[r2SCAN+rVV10 with HSE06 band edges] cubic BP(110) on top of cubic ZnTe(110): hole barrier from BP into ZnTe = 0.52 eV, electron barrier from ZnTe into BP = 0.44 eV
[r2SCAN+rVV10 with HSE06 band edges] cubic PbTe(100) on top of tetragonal GeO2(100): hole barrier from PbTe into GeO2 = 4.06 eV
[r2SCAN+rVV10 with HSE06 band edges] cubic BP(110) on top of cubic ZnS(110): hole barrier from BP into ZnS = 1.86 eV, electron barrier from ZnS into BP = 0.41 eV
[r2SCAN+rVV10 with HSE06 band edges] rhombohedral BiAlO3(11-20) on top of hexagonal MoS2(0001): hole barrier from BiAlO3 into MoS2 = -1.80 eV
[r2SCAN+rVV10 with HSE06 band edges] monoclinic Y2GeO5(20-1) on top of cubic AlAs(110): hole barrier from Y2GeO5 into AlAs = -2.80 eV, electron barrier from AlAs into Y2GeO5 = 1.08 eV
[r2SCAN+rVV10 with HSE06 band edges] cubic CaTe(100) on top of trigonal B2O3(01-11): hole barrier from CaTe into B2O3 = 4.79 eV, electron barrier from B2O3 into CaTe = -1.70 eV
[r2SCAN+rVV10 with HSE06 band edges] I-4 InPS4(100) on Fmmm Rb2P3(011): hole barrier from InPS4 into Rb2P3 = -2.38 eV, electron barrier from Rb2P3 into InPS4 = -0.27 eV
[r2SCAN+rVV10 with HSE06 band edges] monoclinic SrSiO3(10-1) on top of cubic Tl2PtCl6(100): hole barrier from SrSiO3 into Tl2PtCl6 = -0.66 eV, electron barrier from Tl2PtCl6 into SrSiO3 = 3.23 eV
[HSE06] I-42d CuInTe2(001) on F-43m CdSe(100), fit 2 (remark: not checked against measurements): hole barrier from CuInTe2 into CdSe = 1.28 eV, electron barrier from CdSe into CuInTe2 = 0.72 eV
[r2SCAN+rVV10 with HSE06 band edges] F-43m SiGe(110) on F-43m CdSe(110): hole barrier from SiGe into CdSe = 1.77 eV, electron barrier from CdSe into SiGe = 1.39 eV
[r2SCAN+rVV10 with HSE06 band edges] orthorhombic Ca2SiO4(010) on top of ferroelectric orthorhombic HfO2(210): hole barrier from Ca2SiO4 into HfO2 = 0.19 eV, electron barrier from HfO2 into Ca2SiO4 = 0.08 eV
[r2SCAN+rVV10 with HSE06 band edges] Fm-3m SrSe(100) on P6322 BaAl2O4(0001): hole barrier from SrSe into BaAl2O4 = 2.37 eV, electron barrier from BaAl2O4 into SrSe = -0.32 eV
[r2SCAN+rVV10 with HSE06 band edges] cubic InP(100) on top of B1 MgO(100): hole barrier from InP into MgO = 2.35 eV, electron barrier from MgO into InP = -2.96 eV
[r2SCAN+rVV10 with HSE06 band edges] tetragonal AlInAs2(001) [zincblende (100)] on top of monoclinic Ga2O3(100): hole barrier from AlInAs2 into Ga2O3 = 3.27 eV, electron barrier from Ga2O3 into AlInAs2 = 0.50 eV
[r2SCAN+rVV10 with HSE06 band edges] orthorhombic Cs2Se3(010) on top of tetragonal PbTiO3(100): hole barrier from Cs2Se3 into PbTiO3 = 0.78 eV, electron barrier from PbTiO3 into Cs2Se3 = -0.44 eV
[r2SCAN+rVV10 with HSE06 band edges] cubic BP(110) on top of cubic ZnSe(110): hole barrier from BP into ZnSe = 0.70 eV, electron barrier from ZnSe into BP = 0.31 eV